Q: What does optB88-vdW give for gold replacing nickel (Au<sub>Ni</sub>) in trigonal CoNi<sub>2</sub>Al<sub>3</sub> (space group P-3m1) (16.7% Au substitution)?
A: The N(E) within ~0.4 eV of E<sub>F</sub> is 0.564 states/eV per atom.

Task: estimate the optB88-vdW result for cubic MnPd<sub>2</sub>Li (space group Fm-3m).
Answer: N(E) within ~0.4 eV of E<sub>F</sub> 0.325 states/eV per atom, near-E<sub>F</sub> spin polarization -16.04 % and maximum local spin moment 3.784 μB

Q: What does DFT (PBEsol) give for scandium replacing calcium (Sc<sub>Ca</sub>) in 6R-CaSi<sub>2</sub> (space group R-3m) (25% Sc substitution)?
A: The N(E) within ~0.4 eV of E<sub>F</sub> is 0.275 states/eV per atom.

Q: What does DFT (PBEsol) give for Li substituting for Cu in Pt3CuAl4 (space group R3) (1 in 4) (remark: doubtful)?
A: The N(E) within ~0.4 eV of E<sub>F</sub> is 0.220 states/eV per atom.

Task: estimate the DFT (r2SCAN) result for cubic LaAc<sub>3</sub> (space group Pm-3m).
Answer: N(E) within ~0.4 eV of E<sub>F</sub> 1.611 states/eV per atom and mixing energy relative to Ac and La in the Fm-3m structure 8.882 meV/atom

Task: estimate the rev-vdW-DF2 result for tin replacing titanium (Sn<sub>Ti</sub>) in monoclinic ordered Zr<sub>0.5</sub>Ti<sub>0.5</sub>Se<sub>1.5</sub>Te<sub>0.5</sub> (space group Pm) (site fraction 1/4).
Answer: N(E) within ~0.4 eV of E<sub>F</sub> 0.341 states/eV per atom

Q: What does DFT (PBE) give for hexagonal WVS4 (space group P-6m2)?
A: The N(E) within ~0.4 eV of E<sub>F</sub> is 0.260 states/eV per atom, the near-E<sub>F</sub> spin polarization is -23.61 % and the maximum local spin moment is 0.970 μB.

Q: What does DFT (PBEsol) give for cubic CaTaO<sub>3</sub> (space group Pm-3m)?
A: The N(E) within ~0.4 eV of E<sub>F</sub> is 0.231 states/eV per atom.

Q: What does LAK give for hexagonal MnB<sub>2</sub> (space group P6/mmm)?
A: The N(E) within ~0.4 eV of E<sub>F</sub> is 0.117 states/eV per atom and the maximum local spin moment is 3.014 μB.
Experiment gives MnB2 (P6/mmm) an ordered moment of 2.6 μB (for Mn, 77 K).

Q: What does DFT (PBE) give for tetragonal Sr2HfRuO6 (space group I4/m)?
A: The N(E) within ~0.4 eV of E<sub>F</sub> is 0.280 states/eV per atom, the near-E<sub>F</sub> spin polarization is -69.13 % and the maximum local spin moment is 1.393 μB.

Task: estimate the DFT (r2SCAN) result for monoclinic ordered Pt<sub>3</sub>Si<sub>0.5</sub>Ge<sub>1.5</sub> (space group C2/m).
Answer: N(E) within ~0.4 eV of E<sub>F</sub> 0.349 states/eV per atom

Task: estimate the DFT (PBEsol) result for a substitutional vanadium impurity at the Mo site (site 1 of 3) in orthorhombic Mo3ReS8 (space group Pmm2) (1 in 6).
Answer: N(E) within ~0.4 eV of E<sub>F</sub> 0.239 states/eV per atom

Task: estimate the rSCAN result for Mg3Sn (space group P63/mmc).
Answer: N(E) within ~0.4 eV of E<sub>F</sub> 0.394 states/eV per atom

Q: What does DFT (PBEsol) give for a neutral aluminum vacancy (V<sub>Al</sub>) (site 1 of 4) in orthorhombic CuAl<sub>7</sub> (space group Pmmm) (32-site supercell) (remark: doubtful)?
A: The N(E) within ~0.4 eV of E<sub>F</sub> is 0.399 states/eV per atom.

Q: What does DFT (PBEsol) give for Cu substituting for Co (site 2 of 2) in Co2PtPdSi2 (space group P-4m2) (25% Cu)?
A: The N(E) within ~0.4 eV of E<sub>F</sub> is 0.329 states/eV per atom.

Q: What does DFT (PBEsol) give for trigonal Fe<sub>9</sub>In<sub>2</sub>GeC<sub>3</sub> (space group P-3m1)?
A: The N(E) within ~0.4 eV of E<sub>F</sub> is 1.044 states/eV per atom, the near-E<sub>F</sub> spin polarization is -34.11 %, the maximum local spin moment is 1.173 μB and the ΔH<sub>mix</sub> relative to Fe<sub>3</sub>InC (Pm-3m) and Fe<sub>3</sub>GeC (Pm-3m) is 3.893 meV/atom.

Q: What does DFT (PBEsol) give for a neutral aluminum vacancy (V<sub>Al</sub>) in cubic RuCoNiAl (space group F-43m) (32-site supercell)?
A: The N(E) within ~0.4 eV of E<sub>F</sub> is 1.347 states/eV per atom, the near-E<sub>F</sub> spin polarization is -13.38 %, the cell spin magnetic moment is 12.85 μB and the maximum local spin moment is 1.057 μB.

Q: What does DFT (LDA) give for antimony replacing tin (Sb<sub>Sn</sub>) in alpha-SnO (site fraction 1/16)?
A: The N(E) within ~0.4 eV of E<sub>F</sub> is 0.073 states/eV per atom.

Task: estimate the GFN1-xTB (tight binding) result for a neutral Ge vacancy (next to 3 Ge and 1 Si) in Ge5SiC2 (space group P3m1) (32-atom cell).
Answer: N(E) within ~0.4 eV of E<sub>F</sub> 0.188 states/eV per atom

Q: What does DFT (r2SCAN) give for titanium replacing hafnium (Ti<sub>Hf</sub>) in C14 HfAl<sub>2</sub> (site fraction 1/12)?
A: The N(E) within ~0.4 eV of E<sub>F</sub> is 0.330 states/eV per atom.

Q: What does DFT (PBEsol) give for chromium replacing iron (Cr<sub>Fe</sub>) in tetrataenite (NiFe) (12.5% Cr substitution) (remark: doubtful)?
A: The N(E) within ~0.4 eV of E<sub>F</sub> is 0.859 states/eV per atom, the near-E<sub>F</sub> spin polarization is -33.03 %, the cell spin magnetic moment is 19.72 μB and the maximum local spin moment is 2.601 μB.

Q: What does DFT (r2SCAN) give for gallium replacing cobalt (Ga<sub>Co</sub>) in tetragonal Fe<sub>2</sub>CoNi (space group P4/mmm) (12.5% Ga substitution)?
A: The N(E) within ~0.4 eV of E<sub>F</sub> is 0.760 states/eV per atom, the near-E<sub>F</sub> spin polarization is -63.58 %, the cell spin magnetic moment is 59.99 μB and the maximum local spin moment is 2.801 μB.

Task: estimate the DFT (r2SCAN) result for tetragonal Sr<sub>2</sub>TiRuO<sub>6</sub> (space group P4/mmm).
Answer: N(E) within ~0.4 eV of E<sub>F</sub> 0.155 states/eV per atom, near-E<sub>F</sub> spin polarization -86.38 % and maximum local spin moment 1.088 μB

Task: estimate the DFT (PBEsol) result for Si3Ge2C7 (space group Cm).
Answer: N(E) within ~0.4 eV of E<sub>F</sub> 0.128 states/eV per atom